DFT results

| Crystal | Symmetry | Case | Theory | Result |
|---|---|---|---|---|
| HfPdSe4 | P2/m, no. 10 | biaxially strained by +3% in the (100) plane | rev-vdW-DF2 | longest Hf–X distance (X = first-shell neighbor) 2.698 Å; out-of-plane strain normal to (100) -3.418 % |
| Ti3Hf2C2N3 | Imm2, no. 44 | - | r²SCAN | longest Hf–X distance (X = first-shell neighbor) 2.313 Å |